Task: estimate the HISS result for oxygen interstitial (O_i) in a-In-Ga-Zn-O with In:Ga:Zn = 1:4:1 (peroxide site, bond lengths at q = 0: O–In 2.19 and 2.19 Å on one end, O–Ga 1.87 Å and O–In 2.27 Å on the other) (remark: a learned potential made the glass; not checked against measurements, and a related check on crystals missed; a single hole may be bound too weakly; one site in one model; includes a lasting rearrangement of the glass; a lower form of another sort isn't counted).
Answer: correlation energy U -0.95 eV

Q: What does HISS give for interstitial H near the interface of amorphous HfO2 on amorphous In2O3 (0.5 Å into the amorphous HfO2 from interface 2, bonded to 1 O at charge +1, bonded to 2 In at charge -1) (remark: one site in one model; its depth differs with its charge; the same calculation in HSE06 missed its lab check)?
A: The U_eff (q = 0) is -4.19 eV.

Task: estimate the r²SCAN result for self-trapped holes (peroxide, charge state +2) in amorphous In-Zn-O (In:Zn = 1:5) (within a few Å of an O site at the valence band maximum, originally coordinated to four Zn atoms at 1.93, 1.94, 1.97 and 2.49 Å) (remark: a learned potential made the glass; not checked against measurements, and a related check on crystals missed; a single hole may be bound too weakly; one site in one model; the holes would rather be in the valence band).
Answer: correlation energy U 0.24 eV

Q: What does HSE06 give for nitrogen substituting for oxygen in amorphous indium gallium zinc oxide (In:Ga:Zn = 4:2:3) (fourfold O site in the pristine host, with Zn at 2.08 Å and In at 2.11, 2.18 and 2.21 Å) (remark: a learned potential made the glass; not checked against measurements, and a related check on crystals missed; a single hole may be bound too weakly; one site in one model)?
A: The correlation energy U is 0.16 eV.

Task: estimate the r²SCAN result for an O vacancy near the interface of amorphous Al2O3 on amorphous SiO2 (3.1 Å into the amorphous SiO2 from interface 1, at a site bonded to 2 Si) (remark: one site in one model; includes a wider rearrangement of the stack; the same calculation in HSE06 missed its lab check).
Answer: U_eff (q = +1) -1.09 eV

Q: What does TASK give for a Si dangling bond (backed by two Si and one O) near the interface of Al-doped HfO2/SiO2 on Si(001) (0.5 Å into the Si from interface 4, the lower (001) face of Si against SiO2) (remark: one site in one model; the same calculation in HSE06 failed its lab check)?
A: The U_eff (q = 0) is 1.05 eV.

Q: What does HSE06 give for a threefold-coordinated Ge with two Si and one Ge neighbours and an unpaired dangling bond, near SiO₂ on relaxed Si₀.₇₅Ge₀.₂₅(001) (within Si₀.₇₅Ge₀.₂₅, 0.9 Å from interface no. 1) (remark: one site in one model; this method failed its lab check on Si and SiC)?
A: The U_eff (q = 0) is 0.75 eV.

Task: estimate the HISS result for an O₂_i molecule in a-In-Ga-Zn-O at an In:Ga:Zn atomic ratio of 5:1:3 (at a site beside a void where it rests at charge 0 as a triplet O2 molecule, with O bonded to Zn at 2.47 Å, In at 2.64 Å, and O bonded to Zn at 2.40 Å) (remark: a learned potential made the glass; not checked against measurements, and a related check on crystals missed; one site in one model; includes a lasting rearrangement of the glass).
Answer: correlation energy U 0.68 eV

Q: What does HISS give for a Ga vacancy near the interface of Al2O3 on GaN(0001) (6.1 Å into the GaN from interface 1, the Ga face, (0001), of GaN against Al2O3, at a site bonded to 4 N) (remark: one site in one model; the defect moves or rebonds away from this site; a broken-symmetry spin state; the same calculation in HSE06 missed its lab check)?
A: The U_eff (q = +2) is -1.09 eV and the U_eff (q = +1) is 0.89 eV.

Q: What does HSE06 give for an interstitial O2 molecule in amorphous InGaZnO4 (at a site beside a void where it rests at charge 0 as a triplet O2 molecule, with O bonded to Zn at 2.47 Å, and O bonded to In at 2.52 Å, In at 2.59 Å) (remark: a learned potential made the glass; not checked against measurements, and a related check on crystals missed; one site in one model)?
A: The correlation energy U is 0.29 eV.

Q: What does DD-PBE0 give for oxygen interstitial (O_i) in a-In-Ga-Zn-O with In:Ga:Zn = 1:2:1 (site that forms a peroxide in charge state 0, with one O bonded to Zn at 2.03 Å and In at 2.17 Å and the other to In at 2.18, 2.25 and 2.52 Å) (remark: a learned potential made the glass; not checked against measurements, and a related check on crystals missed; a single hole may be bound too weakly; one site in one model)?
A: The correlation energy U is -0.43 eV.

Q: What does r²SCAN give for self-trapped holes (peroxide, charge state +2) in amorphous In-Zn-O (In:Zn = 2:1) (on atoms within a few Å of an O site at the top of the valence band, originally bonded to Zn at 1.90 Å, Zn at 2.06 Å, In at 2.19 Å, In at 2.34 Å) (remark: a learned potential made the glass; not checked against measurements, and a related check on crystals missed; a single hole may be bound too weakly; one site in one model; the holes would rather be in the valence band)?
A: The correlation energy U is -0.24 eV.

Task: estimate the r²SCAN result for H interstitial near the amorphous Al₂O₃/amorphous InGa₃Zn₂O₈ interface (distance to interface 2 = 5.5 Å, in a-InGa₃Zn₂O₈, CN(O) = 1 at q = +1, CN(Ga) = 2 at q = -1) (remark: one site in one model; the same calculation in HSE06 missed its lab check).
Answer: U_eff (q = 0) -3.77 eV

Q: What does HSE06 (relaxed in HSE06) give for a-In-Zn-O (In:Zn = 1:3) containing an O_i defect (site where the 0 charge state forms a peroxide anion, one O coordinated to three Zn at 1.98, 2.04 and 2.42 Å, the other to two Zn at 1.98 and 2.04 Å) (remark: a learned potential made the glass; not checked against measurements, and a related check on crystals missed; one site in one model)?
A: The correlation energy U is -1.13 eV.

Task: estimate the HSE06 result for H_i near the m-HfO₂(001)/a-SiO₂ interface (distance to interface 1 = 0.5 Å, in a-SiO₂, CN(O) = 1 at q = +1, CN(Hf) = 2 at q = -1) (remark: one site in one model; the H stays a proton, with its electrons on the stack's own atoms; its depth differs with its charge; this method missed its lab check).
Answer: U_eff (q = 0) -2.16 eV

Q: What does TASK give for a Si vacancy near the interface of SiO2 on the polar faces of 4H-SiC (5.8 Å into the 4H-SiC from interface 1, the Si face, (0001), of 4H-SiC against SiO2, at a site bonded to 4 C) (remark: one site in one model; the same calculation in HSE06 missed its lab check)?
A: The U_eff (q = -2) is 0.50 eV.

Q: What does r²SCAN give for V_O near the m-ZrO₂(001)/a-SiO₂ interface (depth 5.9 Å into m-ZrO₂ measured from interface 1, 3 Zr neighbours) (remark: one site in one model; the same calculation in HSE06 missed its lab check)?
A: The U_eff (q = +1) is 0.53 eV, the U_eff (q = 0) is 0.87 eV and the U_eff (q = -1) is 0.19 eV.

Task: estimate the HSE06 result for an interstitial O2 molecule in amorphous In-Ga-Zn oxide (In:Ga:Zn = 3:2:1) (at a site beside a void where it rests at charge 0 as a triplet O2 molecule, with O bonded to no metal, and O bonded to no metal) (remark: a learned potential made the glass; not checked against measurements, and a related check on crystals missed; one site in one model; includes a lasting rearrangement of the glass).
Answer: correlation energy U -0.52 eV

Task: estimate the r²SCAN result for self-trapped holes (a peroxide at charge +2) in amorphous In-Ga-Zn oxide (In:Ga:Zn = 4:1:1) (on atoms within a few Å of an O site at the top of the valence band, originally bonded to Zn at 1.91 Å, Zn at 1.91 Å, In at 2.12 Å) (remark: a learned potential made the glass; not checked against measurements, and a related check on crystals missed; a single hole may be bound too weakly; one site in one model; the holes would rather be in the valence band).
Answer: correlation energy U -0.04 eV

Task: estimate the r²SCAN result for near-interface O vacancy in Si₂N₂O/Si(001) (layer: amorphous Si₂N₂O, distance from interface 2: 2.3 Å, bonded atoms: 2 Si) (remark: one site in one model; includes a wider rearrangement of the stack; the same calculation in HSE06 missed its lab check).
Answer: U_eff (q = +1) -0.99 eV

Task: estimate the HISS result for an O vacancy near the interface of orthorhombic Hf₀.₅Zr₀.₅O₂(100) on amorphous SiO₂ (layer: amorphous SiO₂, distance from interface 2: 4.6 Å, bonded atoms: 2 Si) (remark: one site in one model; not converged with the cell's size; the same calculation in HSE06 missed its lab check).
Answer: U_eff (q = +1) -2.75 eV

Q: What does r²SCAN give for a silicon dangling bond back-bonded to three silicon atoms near the interface of Al₂O₃ with Si(001) (0.6 Å from the bottom Al₂O₃/Si(001) interface (interface 2), on the Si side) (remark: one site in one model; the same calculation in HSE06 failed its lab check)?
A: The U_eff (q = 0) is 0.74 eV.

Q: What does HSE06 give for nitrogen substituting for oxygen in amorphous indium gallium zinc oxide (In:Ga:Zn = 2:3:1) (at an O site with original Ga–O bonds of 1.87 and 2.04 Å and In–O bonds of 2.26 and 2.41 Å) (remark: a learned potential made the glass; not checked against measurements, and a related check on crystals missed; a single hole may be bound too weakly; one site in one model; may include the glass's own relaxation)?
A: The correlation energy U is 0.01 eV.

Task: estimate the HSE06 (relaxed in HSE06) result for a peroxo species hosting self-trapped holes (charge state +2) in amorphous In-Ga-Zn-O (cation composition 5:1:6) (on atoms within a few Å of an O site at the top of the valence band, originally bonded to Ga at 1.88 Å, Zn at 2.00 Å, In at 2.15 Å, Zn at 2.17 Å) (remark: a learned potential made the glass; not checked against measurements, and a related check on crystals missed; one site in one model; includes a lasting rearrangement of the glass).
Answer: correlation energy U -1.22 eV

Task: estimate the r²SCAN result for near-interfacial V_O in an amorphous Al₂O₃/InGaZn₄O₇ bilayer, both layers amorphous (1.0 Å from interface 1 in a-InGaZn₄O₇, coordinated by 1 Al, 2 Ga and 1 Zn) (remark: one site in one model; not converged with the cell's size; a lower structure may be missing; the same calculation in HSE06 missed its lab check).
Answer: U_eff (q = +1) -1.12 eV

Q: What does r²SCAN give for interstitial O in amorphous In-Ga oxide (In:Ga = 2:1) (at a site where it rests at charge 0 as a peroxide ion, with O bonded to In at 2.12 Å, In at 2.19 Å, and O bonded to In at 2.22 Å, In at 2.25 Å, In at 2.35 Å) (remark: a learned potential made the glass; not checked against measurements, and a related check on crystals missed; a single hole may be bound too weakly; one site in one model)?
A: The correlation energy U is -0.85 eV.

Task: estimate the TASK result for O interstitial near the amorphous HfO₂/amorphous InGaZn₄O₇ interface (2.8 Å into the amorphous InGaZn4O7 from interface 1, bonded to 1 In + 1 O + 1 Zn at charge +1, bonded to 1 Ga + 3 Zn at charge -2) (remark: one site in one model; the defect moves or rebonds away from this site; its depth differs with its charge; the same calculation in HSE06 missed its lab check).
Answer: U_eff (q = 0) 0.63 eV and U_eff (q = -1) 0.11 eV

Task: estimate the r²SCAN result for N on O's site in amorphous In-Ga oxide (In:Ga = 1:2) (at an O site originally bonded to Ga at 1.94 Å, Ga at 1.97 Å, In at 2.19 Å) (remark: a learned potential made the glass; not checked against measurements, and a related check on crystals missed; a single hole may be bound too weakly; one site in one model).
Answer: correlation energy U 0.55 eV

Task: estimate the HSE06 result for near-interfacial V_O in an amorphous HfO₂/In₃GaZn₂O₈ bilayer, both layers amorphous (0.4 Å from interface 1 in a-HfO₂, coordinated by 2 Hf, 1 In and 1 Zn) (remark: one site in one model; includes a wider rearrangement of the stack; not converged with the cell's size; a lower structure may be missing; this method missed its lab check).
Answer: U_eff (q = +1) -0.83 eV

Task: estimate the HISS result for an O₂_i molecule in a-In-Ga-Zn-O at an In:Ga:Zn atomic ratio of 10:1:1 (cavity-adjacent site, triplet η¹-O₂ on Zn when q = 0, r(Zn–O) = 2.32 Å, terminal O not metal-coordinated) (remark: a learned potential made the glass; not checked against measurements, and a related check on crystals missed; one site in one model).
Answer: correlation energy U 0.30 eV

Task: estimate the TASK result for an extra hydrogen atom in an interstitial position near the (001) Si/SiO₂ boundary (atomistic model 3) (distance to interface 1 = 5.6 Å, in a-SiO₂, CN(O) = 1 at q = +1, CN(Si) = 1 at q = -1) (remark: one site in one model; a lower state of another sort isn't counted; its depth differs with its charge; the same calculation in HSE06 missed its lab check).
Answer: U_eff (q = 0) -1.49 eV

Task: estimate the HISS result for an interstitial O2 molecule in amorphous Ga2O3 (at a site beside a void where it rests at charge 0 as a triplet O2 molecule, with O bonded to no metal, and O bonded to no metal) (remark: a learned potential made the glass; not checked against measurements, and a related check on crystals missed; one site in one model).
Answer: correlation energy U -0.01 eV